As measured, ZnO (wurtzite, P63mc) has an electronic permittivity of 3.75. As measured, ZnO (zincite, P63mc) has a refractive index of 2.004 (at 589 nm, single value). B3 ZnO was studied in r2SCAN+D3(BJ) (remark: doubtful), where its mean high-frequency relative permittivity equals 4.488 and its mean long-wavelength refractive index equals 2.119.
Within HLE16, MgCd3S2Te2 in Fmm2 is found to have a mean high-frequency relative permittivity of 4.861 and a mean long-wavelength refractive index of 2.205.
In experiments on CsCaCl3 (Pm-3m), the refractive index is 1.603 (at 589 nm). Within r2SCAN, CsCaCl3 in P4/mbm is found to have a mean high-frequency relative permittivity of 2.627, a mean long-wavelength refractive index of 1.621 and a ne − no of 0.001.
Within AM05, CdHOBr in P63mc ((0001) in-plane biaxial strain of +1.5%) is found to have a mean high-frequency relative permittivity of 4.207, a mean long-wavelength refractive index of 2.051 and a ne − no of -0.094.
Within r2SCAN, MgAsO3 in R-3 is found to have a mean high-frequency relative permittivity of 4.997, a mean long-wavelength refractive index of 2.235 and a ne − no of -0.073.
CsPbBiBr6 in P312 was studied in r2SCAN, where its mean high-frequency relative permittivity equals 3.296, its mean long-wavelength refractive index equals 1.816 and its ne − no equals -0.199.
Within r2SCAN+D3(BJ), Rb2KNaPt2C4 in Cm (remark: doubtful) is found to have a mean high-frequency relative permittivity of 7.496 and a mean long-wavelength refractive index of 2.738.
Within PBEsol, Ga2Al3As4P in R3m (remark: doubtful) is found to have a mean high-frequency relative permittivity of 10.69, a κl,avg (300 K) of 27.51 W/(m K), a κ_lat ⊥ c at room temperature of 32.89 W/(m K), a κL along the c axis at room temperature of 16.75 W/(m K), a directionally averaged lattice thermal conductivity at room temperature without isotope scattering of 27.75 W/(m K) and a mean long-wavelength refractive index of 3.270.
AuBiO2 in C2/m was studied in PBEsol, where its mean high-frequency relative permittivity equals 7.214 and its mean long-wavelength refractive index equals 2.686.
BaSr2La3N3O3 in Cm was studied in SOGGA11, where its mean high-frequency relative permittivity equals 6.141 and its mean long-wavelength refractive index equals 2.478.
Mg2V2O7 in C2/m was studied in AM05, where its mean high-frequency relative permittivity equals 4.335 and its mean long-wavelength refractive index equals 2.082.
GaSc2Al2N5 in C2 was studied in PBEsol, where its mean high-frequency relative permittivity equals 5.996 and its mean long-wavelength refractive index equals 2.449.